HfZrSbAs (P63mc) / r2SCAN meta-GGA / modulus of the zirconium nuclear quadrupole coupling e²Qq/h: 9.55 MHz / position of the highest-frequency peak in the zirconium NQR spectrum: 2.86 MHz / electric field gradient V_zz at Sb: -3.28 ×10²¹ V/m² / electric field gradient asymmetry η at the antimony nucleus: 0.00 / modulus of the antimony nuclear quadrupole coupling e²Qq/h: 43.1 MHz / position of the highest-frequency peak in the antimony NQR spectrum: 12.9 MHz
Cs3InSe3 (cesium indium selenide) (C2/m) / r²SCAN+rVV10 / electric field gradient V_zz at In: 9.99 ×10²¹ V/m² / electric field gradient asymmetry η at the indium nucleus: 0.56 / modulus of the indium nuclear quadrupole coupling e²Qq/h: 187 MHz / position of the highest-frequency peak in the indium NQR spectrum: 30.3 MHz
intermetallic Ru5CuAl6 (Immm) / r2SCAN meta-GGA / second-order elastic constant C11: 368 GPa / second-order elastic constant C12: 132 GPa / second-order elastic constant C13: 114 GPa / second-order elastic constant C22: 320 GPa / second-order elastic constant C23: 149 GPa / second-order elastic constant C33: 360 GPa
Na2Li2TcO4 (C2/m) / r2SCAN meta-GGA / number of 4d electrons per technetium atom in filled states: 4.8 / mean energy of the filled technetium 4d states measured from the valence band edge: -3.41 eV / number of 2p electrons per oxygen atom in filled states: 5.2 / mean energy of the filled oxygen 2p states measured from the valence band edge: -3.36 eV
Hf4ZnC2S (P-6m2) / r2SCAN meta-GGA / number of 3p electrons per sulfur atom in filled states: 4.6 / centroid of the occupied S 3p PDOS (E_F = 0): -5.39 eV
δ-tungsten mononitride (P-6m2) / r2SCAN meta-GGA / ⟨q_Bader⟩(W): 1.50 e / ⟨q_Bader⟩(N): -1.50 e
Na2ScPuO6 (sodium scandium plutonium oxide) (R-3) / r²SCAN+U / atomic volume: 13 Å³ per atom
Rb4Pu3HfS8 (rubidium plutonium hafnium sulfide) (R-3m) / r²SCAN+rVV10 / total DOS at the Fermi energy calculated with SOC: 0.79 per eV per atom
AgPdSe2 (silver palladium selenide) (R-3m) / r2SCAN meta-GGA / shear modulus: 21.7 GPa / modulus of elasticity: 60.0 GPa / Poisson's ratio ν: 0.38 / ρ_calc: 7.90 g cm⁻³ / B: 86.5 GPa / universal anisotropy index A^U: 1.2
Li2TcF6 (lithium technetium fluoride) (P42/mnm) / r²SCAN shifted to the HSE06 gap / n_o(589 nm): 1.57 / refractive index n in the crystallographic c direction at λ = 589 nm: 1.61
YPtAl3 (Pnma) / r2SCAN meta-GGA / intraband plasma frequency: 3.54 eV / RMS Fermi velocity: 5.08 ×10⁵ m/s / ρ_0 × λ: 20.9 ×10⁻¹⁶ Ω m² / ω_p,min: 2.40 eV / ω_p,max: 4.94 eV / ρ × λ (best axis): 10.9 ×10⁻¹⁶ Ω m²
C2H9N9O (P-1) / r²SCAN+rVV10 / number of 2p electrons per carbon atom in filled states: 1.8 / mean energy of the filled carbon 2p states measured from the valence band edge: -6.32 eV / number of 1s electrons per hydrogen atom in filled states: 0.5 / mean energy of the filled hydrogen 1s states measured from the valence band edge: -7.54 eV / number of 2p electrons per oxygen atom in filled states: 4.8 / mean energy of the filled oxygen 2p states measured from the valence band edge: -3.11 eV